Simulation summary

[HISS] interstitial H near the interfaces of HfO2 over SiO2 on Si(001), 2.8 Å into the a-SiO2 layer from interface 3, its second interface with HfO2, bonds to 1 O when charged +1, to 1 Hf when charged -1 (remark: one site in one model; the same calculation in HSE06 missed its lab check): energy of the +1/-1 charge transition level above the valence-band maximum of silicon = 0.88 eV